YbAl3 [Pm-3m] was studied in r2SCAN, where its 300 K resistivity of 8-nm-wide square nanowires calculated with the r²SCAN functional equals 30.2 micro-ohm cm.
PrPd5Al2 [#139] was studied in r2SCAN, where its 300 K resistivity of 8-nm-wide square nanowires calculated with the r²SCAN functional equals 23.7 micro-ohm cm.